Cd3SSeTe (space group P3m1), -1.5% biaxial strain in the (0001) plane by Stillinger-Weber (force field) -> energy relative to the unstrained cell 4.048 meV/atom, mean in-plane stress, positive in tension -1.540 GPa
ordered W0.75Mo0.25Ge0.25Si1.75 (space group Cm), +3.6% biaxial strain in the (001) plane, other dimensions held by SevenNet-l3i5 (machine-learned potential) -> energy relative to the unstrained cell 49.09 meV/atom, mean in-plane stress, positive in tension 14.24 GPa
Pb3CdSn2S6 (space group Cmmm), -1.5% biaxial strain in the (100) plane by r2SCAN -> energy relative to the unstrained cell 5.688 meV/atom, mean in-plane stress, positive in tension -2.422 GPa
Mo3CrN4 (space group P2/m), +1% biaxial strain in the (001) plane by PET-OMat-S (machine-learned potential) -> energy relative to the unstrained cell 3.086 meV/atom, mean in-plane stress, positive in tension 4.994 GPa
TiSi2O6 (space group C222), -1% biaxial strain in the (001) plane by CHGNet 0.3.0 (machine-learned potential) -> energy relative to the unstrained cell 0.908 meV/atom, mean in-plane stress, positive in tension -0.899 GPa
ZrMoS4, atomically thin sheet, +2% biaxial strain in its plane by PET-OMat-S (machine-learned potential) -> energy relative to the unstrained cell 10.23 meV/atom, mean in-plane stress, positive in tension 2.323 N/m
A-type Y2O3 (space group P-3m1), +4.5% shear strain between [11-20] and [0001] by LDA -> energy relative to the unstrained cell 7.933 meV/atom, shear stress 4.388 GPa
ordered Ba0.5Sr0.5TiO3 (space group Fm-3m), -1% uniaxial strain along [001] by rigid-ion Morse (force field) -> energy relative to the unstrained cell 0.602 meV/atom, uniaxial stress, positive in tension -1.562 GPa